## gas-phase reaction AlFCl2⁻ → AlCl2 + F⁻
ωB97M-V//ωB97X-D3(BJ) results
remark: not checked against measurements
ΔE of dissociation at 0 K: 4.40 eV

## gas-phase fragmentation of the CdH2⁻ anion to CdH⁻ and atomic hydrogen
ωB97M-V//ωB97X-D3(BJ) results
remark: not checked against measurements; the ion is at best metastable
ΔE of dissociation at 0 K: 1.92 eV

## gas-phase dissociation SiMe2(OSiMe3)2⁺ → CH3Si(O)(CH3)OSi(CH3)3 + SiMe3⁺, parent molecule: octamethyltrisiloxane
ωB97M-V//ωB97X-D3(BJ) results
remark: not checked against measurements
ΔE of dissociation at 0 K: 3.09 eV

## gas-phase reaction SiH(NiPr2)⁻ → Si(NiPr2) + H⁻
ωB97M-V//ωB97X-D3(BJ) results
remark: not checked against measurements; more diffuse functions might bind the anion more
ΔE of dissociation at 0 K: 2.51 eV

## splitting of CHF2CF2⁺ in vacuum into neutral CHF2 and the CF2 cation, parent molecule: 1,1,2,2-tetrafluoroethyl radical
ωB97M-V//ωB97X-D3(BJ) results
remark: not checked against measurements
ΔE of dissociation at 0 K: 4.87 eV

## the gas-phase dissociation SeH(OMe)⁻ → Se(OMe) + H⁻
ωB97M-V//ωB97X-D3(BJ) results
remark: not checked against measurements
ΔE of dissociation at 0 K: 2.70 eV

## gas-phase dissociation Al(tBu)3⁻ → Al(tBu)2⁻ + tBu
ωB97M-V//ωB97X-D3(BJ) results
remark: not checked against measurements
ΔE of dissociation at 0 K: 2.00 eV

## dissociation of gaseous WO2Cl2⁺ into WO2Cl and Cl⁺
ωB97M-V//ωB97X-D3(BJ) results
remark: not checked against measurements
ΔE of dissociation at 0 K: 6.05 eV